First-principles data

Formula & Space group & measured & Theory & Formation energy [eV per atom] \\
\hline
BaSrF4 & I4_1/amd & - & r2SCAN meta-GGA & -4.20 \\
SrZn(OH)4·H2O & P-1 & - & r2SCAN meta-GGA & -1.51 \\
KAlSiO4 & P31c & KAlSiO4 (kalsilite, P63): formation enthalpy = -2114.5 kJ/mol (298 K) & r2SCAN meta-GGA & -3.02 \\
AgInTeS & Cc & - & r²SCAN+rVV10 & -0.42 \\
tetragonal inverse spinel Mg2SnO4 & - & - & r2SCAN meta-GGA & -2.51 \\
YAgO2 & R-3m & - & r2SCAN meta-GGA & -2.48 \\
V2SiO7 & Pa-3 & - & r2SCAN meta-GGA & -2.58 \\
orthorhombic ErVO3 & - & - & r²SCAN+U & -3.33 \\